Simulation summary

We ran r2SCAN meta-GGA on an O vacancy–Al complex (2 Al in place of 2 neighbouring Hf) near the interface between monoclinic HfO$_2$(001) and amorphous SiO$_2$ (0.7 Å inside the m-HfO$_2$ layer, measured from interface 1) (remark: one site in one model; involves a charge at which the stack's own anions bond to each other; the same calculation in HSE06 missed its lab check) and found that its height of the +2/0 charge-state transition level above the valence band maximum of monoclinic HfO$_2$ is 0.48 eV.